Computed values

intermetallic Ta3Au (space group No. 123)
functional: PBEsol
remark: without LO-TO splitting
highest phonon wavenumber at q = 0 (without LO–TO splitting): 179 1/cm

intermetallic NiIn4Cu2 (space group No. 139)
functional: PBEsol
average volume per atom: 18 Å^3/atom

intermetallic MgLa2Ga3 (space group No. 123)
functional: PBEsol+SOC
calculated VBM–CBM gap: 0.0 eV

ICl3 (space group No. 2), at 4 GPa
functional: PET-OMAD-S+D3(BJ) (machine-learned potential)
remark: without LO-TO splitting
highest phonon wavenumber at q = 0 (without LO–TO splitting): 362 1/cm

Fr2NbSeI5 (space group No. 107), with the lattice vectors of Fr2NbSeBr5
functional: HSE06
average distance from each atom to its closest neighbor: 2.951 Å
I-site bond distance averaged over the first neighbor shell: 2.825 Å

strontium calcium silver germanide (SrCa3Ag6Ge2) (space group No. 160)
functional: r2SCAN
theoretical density: 6.123 g/cm^3
average distance from each atom to its closest neighbor: 2.920 Å
lattice parameter a: 5.607 Å
c-axis lattice parameter: 29.89 Å
mean distance between the germanium site and the 6 closest atoms: 2.934 Å

In3AlAs4 (space group Pmm2)
functional: r2SCAN
average volume per atom: 27 Å^3/atom

intermetallic NbNiPt (space group No. 15), under biaxial strain of +3% in the (001) plane
functional: PBEsol
near-Fermi-level density of states (DOS, window half-width ≈ 0.2 eV): 0.708 states/eV per atom
strain energy: 34.54 meV per atom
direction-averaged in-plane stress σ_ip (positive for tension): 12.13 GPa

barium magnesium copper arsenide (Ba3Mg2Cu2As4) (space group No. 164)
functional: WC
remark: doubtful: it includes the strain energy of another functional's geometry
formation energy from the elements: -0.8 eV per atom

CdGa4P4Se (space group No. 160), uniaxial strain ∥ [0001]: +1%
functional: HSE06
calculated VBM–CBM gap: 2.1 eV

Cd3Zn2Se4Te (space group Cm)
functional: r2SCAN
mean Zn–neighbor distance (4 nearest neighbors): 2.516 Å

Sr4H3F5 (space group No. 215)
functional: HSE06+BSE
binding energy of the lowest zero-momentum exciton: 1.903 eV
spectral position of the lowest-energy bright exciton: 4.412 eV
refractive index n at 589 nm with electron-hole interaction: 1.710

intermetallic Fe4Ir (space group No. 87)
functional: r2SCAN
lattice parameter a: 6.545 Å
c-axis lattice parameter: 2.908 Å
theoretical density: 11.08 g/cm^3
average distance from each atom to its closest neighbor: 2.513 Å
shortest Fe–neighbor distance in the first coordination shell: 2.501 Å
longest Fe–neighbour distance in the first coordination sphere: 2.981 Å

HfNb3CN3 (space group No. 156)
functional: r2SCAN+SOC
formation energy from the elements: -1.3 eV per atom

intermetallic PtZn3 (space group No. 194)
functional: HSE12s
calculated VBM–CBM gap: 0.0 eV

intermetallic MgFePt2 (space group No. 123), under biaxial strain of +1% in the (001) plane, other dimensions fixed
functional: r2SCAN+SOC
magnetic moment per atom: 0.9 Bohr magnetons per atom